Simulation summary

formula  system  functional  net atomic charge of cerium from intrinsic atomic orbitals [e]  mean intrinsic atomic orbital charge per acetate ligand [e]  IAO charge per coordinated H2O (avg.) [e]  IAO partial charge of the most positively charged hydrogen atom [e]  net spin population (α − β) on Ce
aqueous [Ce(C2H3O2)3(H2O)4]  distorted tricapped trigonal prismatic, doublet, ligand bound by 5 carboxyl O; ligand, in any protonation state: acetate  ωB97M-V/SMD//B3LYP-D4 with no outer waters  1.38  -0.62  0.12  0.424  1.01